Calculations on the Al(CH3) + H3Si–SiH3 insertion reaction with HSE06 (PySCF) yield an insertion TS energy relative to isolated reactants of 69.24 kJ/mol, a ΔE_rxn of -118.94 kJ/mol and a triplet energy of the inserting species relative to its singlet of 180.08 kJ/mol.
Calculations on a Σ13(134) grain boundary in molybdenum with sulfur replacing the host atoms at the expanded site and the compressed site with LDA (SIESTA, on a learned potential's structure, single-ζ) yield a specific GB resistivity γ of 1.113 fΩ m².
With PET-MAD (a learned potential), we obtain for a Σ5 (100) twist boundary in molybdenum with the tight-site atom removed an E_seg per defect of -0.63 eV, a specific grain-boundary energy of 2.75 J/m² and an excess volume per unit grain boundary area of 0.274 Å.
With PET-MAD (a learned potential), we obtain for Ge hopping along Si⁰-Si³⁺-CH2(for O) at a Si(110)/SiO2 interface, model D (entry 6: Si-Si 2.37 Å, Si-O-Si 125°) a reaction energy of the hop of 0.353 eV and an Em of 0.767 eV.